non-crystalline Ga-Zn oxide of metal composition Ga:Zn = 2:1, O atom (bonded to 3 Ga and 1 Zn; 2.96 Å from the defect) at an O vacancy with one H 2.0 Å away (charge -1; as H on metal; the missing O was bonded to 2 Ga and 2 Zn; the metals nearest to the vacant site are Ga at 1.5 Å, Zn at 1.6 Å, Ga at 2.0 Å, Zn at 2.7 Å and Zn at 2.8 Å) by LAK on r²SCAN geometries (remark: such values missed their lab check; a learned potential made the glass; metals trap two of the electrons) -> quadrupole coupling C_Q of ¹⁷O -1.91 MHz
aqueous cleavage of the Sn-O bond of Sn(CH3)2(OH)-OSn(OH)2CH3 (a cluster model of a tin-oxo resist) by HF with H3O⁺, extra explicit H2O: 3, etchant: 1 mol/L, preassociated, pathway: metal binds incoming ligand first by ωB97M-V/SMD//B3LYP-D4 (remark: this method missed its lab check; the change with temperature is unreliable; a lower path may exist; the metal has fewer neighbors than in many solids, so may react far more easily than its film; the metal may hold too few waters; ωB97M-V's barriers on metals are below measured ones; forms with a further bridge, which can be much lower, were left out) -> Gibbs energy barrier at 80 °C (largest rise from the reactants or any minimum reached first) 30.1 kJ/mol, log10 of the Eyring rate per bond in s⁻¹ (80 °C, 1 mol/L of preassociated etchant) 8.4
monoclinic ZrO2(010) between TiN(001) electrodes with 5.5 more O per nm², added Mg atom (bonded to 5 O at 1.99 to 2.19 Å; 3.2 Å into the monoclinic ZrO2(010) from the electrode's outer plane) at Mg on Zr's site (3.2 Å into the monoclinic ZrO2(010) from the electrode's outer plane) in a stack by PBEsol ΔSCF on r²SCAN geometries (remark: atoms' shifts narrowly missed their lab check; one small model of the interface; includes a wider rearrangement of the stack; the oxide's binding energies are probably too high) -> core-level Mg 2p binding energy (from the Fermi level, calibrated to one measured line) 49.72 eV
amorphous mixed oxide of indium, gallium and zinc in the atomic proportions 1:3:2, Ga atom (bonded to 4 O; 3.56 Å from the defect) at an O vacancy (charge +2; the missing O was bonded to 2 In, 1 Ga and 1 Zn; nearest metals Zn at 2.2 Å, In at 2.3 Å, In at 2.3 Å, Ga at 2.9 Å and Ga at 3.2 Å) by LAK on r²SCAN geometries (remark: such values missed their lab check; a learned potential made the glass; the sign means little, as η is near 1) -> quadrupole coupling C_Q of ⁷¹Ga -17.6 MHz
titanium disilicide (TiSi2) (Cmcm), substitutional K on the Ti site by DFT (r2SCAN) (remark: not checked against measurements) -> solution energy (against bulk K and bulk Ti) 6.33 eV
cleavage of the Si–O bond of Si(OH)3-OH by F⁻ in water, without additional explicit water molecules, etchant 1 mol L⁻¹, associative route by PBE0-D3(BJ)/SMD//B3LYP-D4 (remark: this method missed its lab check; with so few waters the separated reactants lie too high, so the etchant seems too reactive) -> Gibbs energy of the reactant complex relative to the separated reactants (25 °C) -43.9 kJ/mol, Gibbs energy of the first transition state relative to the separated reactants (Si-F forms, 25 °C) -20.5 kJ/mol, Gibbs energy of the intermediate relative to the separated reactants (adduct, 25 °C) -43.2 kJ/mol, Gibbs energy of the second transition state relative to the separated reactants (Si-O breaks and H transfer, 25 °C) 15.1 kJ/mol, Gibbs energy of the product complex relative to the separated reactants (25 °C) -42.3 kJ/mol
HfO2(-111) (monoclinic, hydroxylated, 2.3 terminal OH + 2.3 bridging OH + 2.3 H2O per nm²), surface O atom (bonded to H and Hf, and to Hf of the adsorbate; accepting an H bond from O; 0.3 Å below the adsorbate-free surface's top heavy atom) beside intact adsorbed Hf(NMe2)4, surface concentration Γ = 0.76 nm⁻² by PBEsol ΔSCF on r²SCAN+rVV10 geometries (remark: its lab check passed, but had no case like this; at best metastable, as a reacted form is lower; a bond of the surface opens) -> core-level O 1s binding energy (from the vacuum level of the adsorbate-free surface, calibrated to one measured line) 536.08 eV, core-level O 1s binding-energy shift (relative to the substrate's own line) 1.19 eV
tantalum at the Σ7 (111) twist grain boundary in fcc Cu, on Cu sites, solute coverage 0.86 atoms/nm² by r²SCAN + Landauer transport (remark: this method missed its lab check on pure metals' clean boundaries; the solute changed the boundary's structure; may not be converged) -> specific resistance added to the clean boundary's 0.116 fΩ m², specific resistance 0.220 fΩ m², mean electron reflection probability 19.7 %, Landauer conductance per area 0.8966 ×10¹⁵ S/m²
normal Si–N bond at the polar-face nitrided SiO2/4H-SiC interfaces, 1.2 Å into the 4H-SiC from interface 2, the C face, (000-1), of 4H-SiC against nitrided SiO2, total charge 0, reaction: Si-N + H2 → Si-H + H-N by DFT (r2SCAN) (remark: one path at one site in one model; only H's modes are counted; not checked against measurements) -> zero-point correction to the forward barrier (with hydrogen) 0.039 eV, zero-point correction to the forward barrier (with deuterium) 0.027 eV, zero-point correction to the reverse barrier (with hydrogen) -0.157 eV, zero-point correction to the reverse barrier (with deuterium) -0.111 eV, zero-point correction to the reaction energy (with hydrogen) 0.195 eV, zero-point correction to the reaction energy (with deuterium) 0.138 eV
*N2H4 → *NH2NH + *H on C2H5*-precovered Ru(0001), 5.9 C2H5* nm⁻², supercell area of 1.02 nm² by rev-vdW-DF2 (remark: this method missed its lab check on clean surfaces' barriers) -> activation barrier from the adsorbed reactant 0.57 eV, reverse activation barrier from the separately adsorbed products 1.47 eV, energy of the transition state less that on the clean surface, both relative to the gas 0.93 eV
Si-Si bond oxidation of SiH3-SiH3 (silicon cluster model) by HO2⁻ in aqueous solution, 1 extra explicit H2O, 1 M etchant, multistep oxidation by B3LYP-D4/C-PCM (remark: this method missed its lab check; with so few waters the barrier may be far off) -> Gibbs energy rise at 25 °C (between the two points that set ωB97M-V's barrier) 44.5 kJ/mol
HfNF3* → HfNF2* + F* on Hf/N-terminated HfN(100) by RPBE//rev-vdW-DF2 (remark: this method puts whole depositions too far uphill) -> reaction energy (each species adsorbed separately) 0.46 eV
near-interface Ga dangling bond with three N back-bonds at SiO2 on both polar faces of Al0.25Ga0.75N, 0.6 Å into the Al0.25Ga0.75N from interface 1, the metal face, (0001), of Al0.25Ga0.75N against SiO2, total charge 0, reaction: among the atoms of Ga• + HF, a step that breaks F-H and forms Al-F and O-H by DFT (r2SCAN) (remark: one path at one site in one model; an end point may not be fully relaxed; the path dips below its end; not checked against measurements) -> reaction energy (final less initial state) -1.08 eV
the reaction COH* → CO* + H* on Pt(111) by rev-vdW-DF2 -> O-H distance in the transition state (breaking bond) 1.31 Å, magnitude of the transition state's imaginary frequency (rigid slab) 1570 cm-1, net Bader charge on the adsorbate in the transition state -0.03 e, zero-point correction to the forward barrier -0.17 eV
gaseous BF3(NHMe2), name: (dimethylamine)trifluoroboron by binary-encounter-Bethe (BEB) theory on G0W0 levels//ωB97X-D3(BJ) (remark: not checked against measurements) -> electron energy at the peak of the ionization cross section 96 eV
amorphous Ga2O3, O atom (bonded to 3 Ga at 1.85 to 1.95 Å) (the 3rd highest in coupling of 4 such), defect-free, quenched sample 7 by r²SCAN with semicore states (remark: such values missed their lab check; a learned potential made the glass) -> quadrupole coupling C_Q of ¹⁷O 5.47 MHz